Computed values

Q: What does rev-vdW-DF2 give for the Al(N(CH$_{3}$)$_{2}$)2Cl adsorbate on the (110) face of NiAl terminated by aluminum and nickel?
A: The closest Al(ads)–Ni(surf) contact is 2.36 Å, the shortest adsorbate-surface Al-Al bond length is 2.90 Å, the closest N(ads)–Al(surf) contact is 2.06 Å, the length of the Al–N bond in the adsorbed state is 1.98 Å, the longest C-N bond length in the adsorbate is 1.49 Å and the length of the Al–Cl bond in the adsorbed state is 2.17 Å.